Relaxed structures from a DFT study of Sb on As's site at the Ga core of the perfect 60° dislocation in GaAs (F-43m)

They can include metastable forms and reference structures, such as a clean host or a free molecule. Learned potentials proposed many of the starting structures, and made any amorphous part.

The defect in the dipole's cell (As287Ga288Sb, charge -2), relaxed in r2SCAN:
576
Lattice="18.9511 -19.7375 -0.8986 22.6495 19.7375 0.508 0 0 16.0337" pbc="T T T"
As 24.825 -0.432 -0.212
As 23.017 -3.707 0.014
Ga 18.335 -2.882 0
Ga 25.327 -2.868 0.018
Ga 23.179 -6.169 0.141
As 16.099 -3.757 0.086
As 20.647 -16.854 0.202
Ga 23.024 -16.022 0.202
As 23.188 -13.555 0.233
Ga 25.552 -12.762 0.25
As 25.605 -10.272 0.229
Ga 20.921 -9.453 0.222
As 20.871 -6.992 0.163
As 27.958 -6.916 0.203
Ga 16.263 -6.198 0.224
As 30.345 -3.435 0.178
Ga 16.113 -16.042 0.263
As 16.267 -13.585 0.327
Ga 18.569 -12.744 0.265
As 18.617 -10.287 0.267
Ga 27.953 -9.433 0.268
Ga 30.306 -5.987 0.263
Ga 14.061 -9.487 0.389
As 14.008 -7.063 0.392
Ga 11.644 -3.024 0.416
As 11.14 -0.649 0.383
As 11.778 -10.293 0.517
Ga 32.899 -2.749 0.457
Ga 9.47 -6.374 0.624
As 40.463 -0.439 0.628
As 7.158 -7.054 0.73
As 9.469 -3.99 0.744
As 33.558 -0.335 0.712
Ga 35.952 0.436 0.656
As 36.454 2.866 0.841
Ga 5.172 -2.85 0.874
Ga 1.219 0.445 1.029
Ga 34.432 7.035 0.97
As 5.718 -0.435 1.069
Ga 8.139 0.333 1.065
As 8.823 2.746 1.137
Ga 32.12 3.98 1.056
As 32.116 6.37 1.089
Ga 29.809 10.271 1.176
As 29.882 3.138 1.26
Ga 11.357 3.451 1.266
As 11.313 6.002 1.25
Ga 13.651 6.922 1.329
Ga 27.567 7.059 1.3
As 13.656 9.44 1.273
As 27.518 9.488 1.288
Ga 16.006 10.255 1.346
As 16.072 12.735 1.34
Ga 25.325 13.603 1.345
As 18.404 6.144 1.414
As 25.314 6.177 1.38
Ga 20.71 6.976 1.417
As 20.667 9.438 1.381
Ga 22.971 10.278 1.363
As 23.026 12.737 1.381
Ga 18.427 13.551 1.385
As 18.629 16.016 1.427
As 25.504 16.053 1.417
Ga 21.004 16.862 1.45
As 14.442 -0.547 1.544
As 16.25 2.832 1.468
As 23.223 2.857 1.533
Ga 18.555 3.679 1.504
Ga 25.47 3.726 1.46
Ga 16.67 0.382 1.672
As 21.371 -0.441 1.761
As 28.292 -0.353 1.792
Ga 23.636 0.415 1.76
As 19.519 -3.718 2.026
Ga 21.797 -2.882 1.99
Ga 30.31 0.887 2.044
As 26.612 -3.65 2.066
Ga 14.93 -2.933 2.072
Ga 28.966 -2.759 2.119
Ga 19.536 -16.021 2.216
Ga 22.036 -12.732 2.239
As 22.091 -10.266 2.228
Ga 24.421 -9.448 2.224
As 17.416 -7.017 2.228
As 24.389 -6.974 2.161
Ga 19.694 -6.173 2.16
Ga 26.719 -6.127 2.186
As 17.206 -16.881 2.251
As 19.707 -13.562 2.26
Ga 15.167 -12.739 2.349
As 29.117 -10.315 2.293
Ga 17.475 -9.465 2.277
As 31.477 -6.888 2.302
As 15.192 -10.302 2.377
Ga 12.865 -6.271 2.414
Ga 33.863 -6.14 2.431
As 12.748 -3.857 2.4
Ga 10.63 -9.529 2.547
As 34.042 -3.666 2.46
Ga 36.475 -2.871 2.543
As 10.608 -7.128 2.601
As 37.054 -0.447 2.623
Ga 39.406 0.416 2.641
Ga 32.617 0.7 2.745
Ga 6.07 -6.202 2.755
Ga 8.461 -3.092 2.79
As 6.158 -3.77 2.853
Ga 35.439 3.773 2.873
As 2.286 -0.409 3.033
As 33.152 3.073 3.017
As 35.527 6.201 2.952
As 9.052 -0.725 3.092
Ga 4.658 0.441 3.07
As 5.207 2.869 3.103
Ga 7.653 3.624 3.135
Ga 30.98 7.109 3.126
As 7.759 6.115 3.16
Ga 10.138 6.895 3.233
As 30.955 9.514 3.163
As 12.667 2.705 3.309
As 28.713 6.283 3.292
Ga 12.488 10.323 3.256
Ga 26.383 10.324 3.289
As 26.418 12.758 3.33
Ga 13.147 0.234 3.427
Ga 14.988 3.634 3.429
Ga 28.804 3.856 3.36
As 14.877 6.12 3.358
As 21.88 6.154 3.426
Ga 17.208 6.957 3.404
Ga 24.162 6.996 3.385
As 17.182 9.431 3.361
As 24.109 9.451 3.358
Ga 19.509 10.259 3.383
As 19.573 12.724 3.39
Ga 21.9 13.564 3.392
As 22.103 16.022 3.448
Ga 24.435 16.898 3.436
As 19.768 2.853 3.531
As 26.611 2.897 3.474
Ga 22.047 3.696 3.517
As 17.892 -0.45 3.72
Ga 20.153 0.405 3.717
As 24.849 -0.426 3.801
Ga 27.099 0.478 3.787
As 23.018 -3.707 4.021
Ga 18.332 -2.884 4.007
Ga 25.328 -2.864 4.032
Ga 23.179 -6.169 4.149
As 16.097 -3.759 4.094
As 20.65 -16.855 4.213
Ga 23.026 -16.022 4.212
As 23.188 -13.555 4.243
As 25.606 -10.271 4.238
Ga 20.922 -9.453 4.23
As 20.871 -6.993 4.171
As 27.96 -6.913 4.215
Ga 16.26 -6.201 4.232
As 30.355 -3.427 4.19
Ga 16.115 -16.043 4.272
As 16.272 -13.587 4.335
Ga 25.552 -12.761 4.259
Ga 18.572 -12.744 4.273
As 18.619 -10.288 4.275
Ga 27.954 -9.429 4.278
Ga 30.307 -5.973 4.274
Ga 14.056 -9.492 4.397
As 14.005 -7.067 4.4
Ga 11.645 -3.02 4.424
As 11.141 -0.645 4.392
As 11.773 -10.303 4.526
Ga 32.925 -2.76 4.457
Ga 9.47 -6.368 4.631
As 33.663 -0.382 4.605
As 40.464 -0.438 4.648
Ga 36.014 0.419 4.636
As 7.156 -7.039 4.737
As 9.47 -3.985 4.752
As 36.462 2.86 4.847
Ga 5.17 -2.852 4.883
Ga 1.219 0.445 5.044
Ga 34.418 7.021 4.982
As 5.715 -0.435 5.078
Ga 8.137 0.333 5.073
As 8.823 2.746 5.146
Ga 32.084 3.918 5.079
As 32.11 6.324 5.095
Ga 29.803 10.291 5.182
Ga 11.357 3.453 5.274
As 11.314 6.004 5.259
Ga 13.651 6.925 5.338
Ga 27.541 7.111 5.272
As 13.656 9.445 5.283
As 27.505 9.526 5.276
As 16.068 12.746 5.348
As 29.889 3.003 5.358
As 18.407 6.144 5.423
As 25.31 6.175 5.382
Ga 20.714 6.976 5.425
As 20.669 9.439 5.389
Ga 16.005 10.264 5.353
Ga 22.974 10.278 5.368
As 23.026 12.737 5.389
Ga 18.427 13.551 5.396
Ga 25.327 13.597 5.353
As 18.637 16.013 5.447
As 25.502 16.049 5.426
As 16.253 2.832 5.476
As 23.213 2.859 5.535
Ga 18.559 3.679 5.51
Ga 25.465 3.717 5.477
Ga 21.007 16.864 5.462
As 14.445 -0.545 5.553
Ga 16.675 0.383 5.68
Ga 23.608 0.414 5.747
As 21.351 -0.445 5.756
As 28.32 -0.348 5.826
As 19.515 -3.72 6.033
Ga 21.792 -2.884 5.994
As 26.603 -3.658 6.075
Ga 14.932 -2.931 6.08
Ga 28.949 -2.736 6.116
Ga 19.534 -16.024 6.226
Ga 22.034 -12.734 6.248
As 22.088 -10.27 6.236
Ga 24.418 -9.452 6.232
As 17.415 -7.018 6.236
As 24.383 -6.98 6.169
Ga 19.692 -6.174 6.167
Ga 26.709 -6.128 6.195
As 17.205 -16.884 6.261
As 19.706 -13.565 6.269
As 29.117 -10.313 6.302
Ga 17.474 -9.465 6.284
As 31.476 -6.88 6.313
Ga 15.168 -12.74 6.354
As 15.192 -10.302 6.385
Ga 12.867 -6.267 6.421
Ga 33.861 -6.13 6.445
As 12.75 -3.853 6.407
As 34.037 -3.658 6.482
Ga 10.631 -9.52 6.55
As 10.611 -7.12 6.607
Ga 36.468 -2.865 6.555
Ga 32.657 0.609 6.572
Ga 30.292 0.817 6.583
As 37.038 -0.443 6.652
Ga 39.391 0.413 6.661
Ga 6.07 -6.202 6.768
Ga 8.461 -3.092 6.799
As 6.158 -3.77 6.863
Ga 35.426 3.767 6.877
As 2.284 -0.41 7.048
As 33.162 3.017 7.014
As 35.532 6.197 6.956
As 9.052 -0.725 7.101
Ga 4.657 0.44 7.081
As 5.207 2.869 7.113
Ga 7.653 3.624 7.144
Ga 30.968 7.127 7.106
As 7.759 6.116 7.169
Ga 10.138 6.896 7.242
As 30.956 9.531 7.16
As 12.668 2.705 7.317
Ga 28.754 3.999 7.257
As 28.67 6.394 7.268
Ga 12.487 10.33 7.265
Ga 26.386 10.317 7.305
As 26.42 12.753 7.343
Ga 13.147 0.234 7.434
Ga 14.99 3.634 7.436
As 14.878 6.12 7.366
As 21.883 6.154 7.435
Ga 17.21 6.958 7.411
Ga 24.166 7 7.387
As 17.182 9.433 7.367
As 24.11 9.454 7.367
Ga 19.51 10.26 7.392
As 19.572 12.726 7.402
Ga 21.9 13.564 7.402
Ga 24.433 16.896 7.446
As 19.766 2.853 7.541
As 26.623 2.884 7.467
Ga 22.044 3.695 7.523
As 22.1 16.023 7.462
As 17.898 -0.448 7.732
Ga 20.161 0.405 7.728
Ga 27.012 0.415 7.745
As 24.764 -0.437 7.795
As 23.005 -3.716 8.028
Ga 18.335 -2.882 8.016
Ga 25.308 -2.864 8.028
As 16.099 -3.756 8.103
As 20.647 -16.857 8.223
Ga 23.023 -16.023 8.221
As 25.606 -10.271 8.246
Ga 20.918 -9.456 8.238
As 20.866 -6.998 8.179
As 27.96 -6.91 8.221
Ga 16.264 -6.196 8.24
Ga 23.172 -6.175 8.156
As 30.353 -3.406 8.186
Ga 16.11 -16.046 8.28
As 16.269 -13.589 8.342
As 23.188 -13.556 8.252
Ga 25.552 -12.761 8.268
Ga 18.569 -12.746 8.281
As 18.615 -10.29 8.283
Ga 27.953 -9.426 8.286
Ga 30.302 -5.955 8.284
Ga 14.063 -9.482 8.404
As 14.009 -7.059 8.407
Ga 11.645 -3.02 8.433
As 11.141 -0.645 8.4
As 11.781 -10.284 8.53
Ga 32.93 -2.707 8.472
Ga 9.471 -6.369 8.64
As 33.607 -0.322 8.611
As 7.158 -7.044 8.747
As 40.451 -0.438 8.667
Ga 35.96 0.413 8.662
As 9.471 -3.985 8.761
As 36.462 2.851 8.846
Ga 5.171 -2.851 8.893
Ga 32.1 3.989 9.025
Ga 34.431 7.046 8.976
As 5.716 -0.436 9.088
Ga 8.139 0.333 9.082
Ga 1.211 0.443 9.059
Ga 30.201 0.923 9.103
As 32.118 6.381 9.077
As 8.823 2.746 9.154
Ga 29.807 10.284 9.192
As 29.819 3.296 9.277
Ga 11.358 3.452 9.282
As 11.314 6.003 9.267
Ga 13.652 6.924 9.345
Ga 27.544 7.106 9.306
As 13.657 9.442 9.289
As 27.508 9.523 9.304
Ga 25.46 3.725 9.439
As 18.407 6.145 9.431
As 25.308 6.18 9.391
Ga 20.715 6.976 9.432
As 20.67 9.439 9.398
Ga 16.006 10.262 9.36
Ga 22.974 10.278 9.378
As 16.068 12.743 9.355
As 23.027 12.737 9.398
Ga 18.424 13.556 9.408
Ga 25.327 13.596 9.363
As 25.504 16.048 9.435
As 16.253 2.832 9.485
As 23.212 2.859 9.545
Ga 18.558 3.68 9.52
As 18.622 16.02 9.466
Ga 20.997 16.864 9.476
As 14.446 -0.546 9.561
Ga 16.675 0.383 9.689
As 21.352 -0.443 9.781
As 28.249 -0.307 9.806
Ga 23.609 0.416 9.771
As 19.515 -3.72 10.043
Ga 21.792 -2.884 10.003
As 26.6 -3.644 10.071
Ga 14.932 -2.932 10.089
Ga 28.932 -2.696 10.089
Ga 19.529 -16.024 10.235
As 22.088 -10.269 10.244
Ga 24.418 -9.45 10.239
As 17.415 -7.019 10.245
As 24.384 -6.976 10.175
Ga 19.692 -6.175 10.176
Ga 26.71 -6.121 10.196
As 17.199 -16.885 10.271
As 19.704 -13.565 10.278
Ga 22.032 -12.734 10.256
As 29.116 -10.318 10.308
Ga 17.472 -9.467 10.293
As 31.473 -6.89 10.313
Ga 15.158 -12.744 10.358
As 15.189 -10.305 10.391
Ga 12.867 -6.268 10.43
Ga 33.858 -6.133 10.448
As 12.75 -3.854 10.416
Ga 32.253 0.733 10.411
As 34.012 -3.665 10.495
Ga 10.632 -9.524 10.56
As 10.61 -7.123 10.617
Ga 36.444 -2.862 10.577
As 37.002 -0.433 10.678
Ga 39.368 0.413 10.679
Ga 6.072 -6.203 10.776
Ga 8.463 -3.092 10.808
As 6.16 -3.771 10.872
Ga 35.4 3.758 10.852
As 33.118 3.024 10.961
As 35.519 6.191 10.953
As 9.055 -0.725 11.109
As 2.283 -0.412 11.058
Ga 4.656 0.439 11.091
As 5.206 2.867 11.122
Ga 30.98 7.114 11.117
Ga 7.653 3.622 11.153
As 7.758 6.113 11.178
Ga 10.137 6.893 11.249
As 30.958 9.52 11.174
As 12.668 2.705 11.326
Ga 28.73 3.956 11.299
As 28.686 6.362 11.31
Ga 12.486 10.324 11.27
Ga 26.385 10.323 11.321
Ga 13.149 0.234 11.444
Ga 14.99 3.634 11.445
As 14.879 6.12 11.374
As 21.881 6.156 11.445
Ga 17.209 6.959 11.42
Ga 24.163 6.999 11.397
As 17.181 9.435 11.377
As 24.111 9.453 11.377
Ga 19.51 10.258 11.401
As 19.572 12.724 11.41
As 26.42 12.757 11.355
Ga 21.901 13.562 11.411
As 26.58 2.926 11.48
Ga 22.045 3.698 11.53
As 22.101 16.021 11.469
Ga 24.434 16.893 11.455
As 19.767 2.853 11.551
As 17.892 -0.449 11.744
Ga 20.153 0.405 11.742
Ga 27.059 0.51 11.738
As 24.825 -0.417 11.818
As 23.017 -3.705 12.037
Ga 18.334 -2.884 12.025
Ga 25.323 -2.853 12.033
As 16.098 -3.759 12.112
As 20.645 -16.857 12.231
Ga 23.022 -16.024 12.229
Ga 20.922 -9.452 12.246
As 20.871 -6.992 12.188
As 27.943 -6.931 12.225
Ga 16.262 -6.2 12.249
Ga 23.179 -6.167 12.164
As 30.292 -3.474 12.181
Ga 16.107 -16.034 12.283
As 16.267 -13.58 12.349
As 23.184 -13.558 12.26
Ga 25.548 -12.766 12.276
Ga 18.569 -12.742 12.288
As 18.618 -10.286 12.292
As 25.6 -10.278 12.254
Ga 27.945 -9.441 12.293
Ga 30.28 -6.004 12.284
Ga 14.059 -9.49 12.411
As 14.007 -7.065 12.416
Ga 11.646 -3.021 12.442
As 11.143 -0.645 12.409
As 11.776 -10.299 12.539
Ga 32.8 -2.831 12.48
Ga 9.472 -6.369 12.649
Sb 33.314 -0.249 12.606
As 40.447 -0.439 12.674
Ga 35.913 0.478 12.666
As 7.159 -7.045 12.757
As 9.471 -3.986 12.77
As 36.444 2.891 12.848
Ga 5.173 -2.853 12.901
Ga 32.131 3.938 13.01
Ga 34.428 7.027 12.982
As 5.72 -0.437 13.094
Ga 8.141 0.332 13.09
Ga 1.209 0.444 13.066
As 32.119 6.338 13.09
As 8.824 2.745 13.162
Ga 29.81 10.283 13.201
As 29.885 3.133 13.253
Ga 11.358 3.452 13.291
As 11.314 6.002 13.275
Ga 27.546 7.111 13.321
As 13.656 9.443 13.297
As 27.509 9.526 13.317
As 18.407 6.144 13.44
As 25.308 6.189 13.407
Ga 13.651 6.924 13.353
Ga 20.714 6.975 13.443
As 20.67 9.437 13.407
Ga 16.004 10.266 13.371
Ga 22.975 10.275 13.387
As 16.064 12.749 13.365
As 23.028 12.734 13.407
Ga 18.423 13.551 13.415
Ga 25.329 13.594 13.376
As 25.506 16.046 13.444
As 16.253 2.832 13.495
Ga 18.559 3.679 13.529
Ga 25.445 3.738 13.476
As 18.628 16.014 13.466
Ga 21 16.863 13.482
As 14.444 -0.547 13.572
As 23.206 2.86 13.559
Ga 16.673 0.383 13.7
As 21.359 -0.442 13.788
As 28.271 -0.363 13.803
Ga 23.618 0.418 13.773
Ga 21.796 -2.882 14.013
As 19.519 -3.718 14.052
As 26.602 -3.653 14.085
Ga 14.931 -2.933 14.098
Ga 28.955 -2.77 14.137
Ga 19.526 -16.024 14.241
Ga 24.419 -9.451 14.249
As 24.385 -6.976 14.185
Ga 19.694 -6.173 14.184
Ga 26.714 -6.131 14.208
Ga 30.224 0.934 14.189
As 17.191 -16.883 14.274
As 19.702 -13.564 14.285
Ga 22.032 -12.734 14.264
As 22.088 -10.268 14.253
As 29.116 -10.318 14.317
Ga 17.475 -9.464 14.302
As 17.416 -7.017 14.253
As 31.474 -6.892 14.322
Ga 15.167 -12.737 14.371
As 15.192 -10.3 14.402
Ga 12.866 -6.272 14.438
As 12.749 -3.858 14.424
Ga 33.86 -6.138 14.471
As 34.014 -3.664 14.491
Ga 10.632 -9.529 14.568
As 10.609 -7.128 14.625
Ga 36.448 -2.862 14.565
As 36.977 -0.427 14.658
Ga 39.357 0.415 14.679
Ga 6.071 -6.206 14.786
Ga 8.461 -3.094 14.817
As 6.159 -3.774 14.881
Ga 32.51 0.785 14.91
Ga 35.445 3.778 14.892
As 33.144 3.123 15.035
As 35.526 6.206 14.972
As 9.052 -0.727 15.118
As 2.292 -0.411 15.058
Ga 4.662 0.441 15.094
As 5.208 2.869 15.128
Ga 30.991 7.102 15.126
Ga 7.654 3.623 15.161
As 7.758 6.114 15.185
As 30.959 9.509 15.18
As 12.667 2.703 15.334
Ga 28.772 3.918 15.281
As 28.704 6.326 15.299
Ga 10.138 6.893 15.258
Ga 12.487 10.321 15.28
Ga 26.388 10.314 15.338
As 14.877 6.119 15.382
Ga 17.207 6.957 15.427
Ga 24.163 7.001 15.413
As 17.181 9.431 15.383
As 24.11 9.454 15.389
Ga 19.509 10.256 15.408
As 19.574 12.721 15.415
As 26.421 12.751 15.368
Ga 21.901 13.56 15.418
Ga 13.145 0.232 15.452
As 26.606 2.91 15.484
Ga 14.988 3.633 15.453
Ga 22.045 3.697 15.548
As 21.882 6.155 15.456
As 22.105 16.019 15.473
Ga 24.436 16.897 15.46
As 19.767 2.853 15.563
As 17.898 -0.448 15.752
Ga 20.161 0.406 15.752
Ga 27.056 0.485 15.767
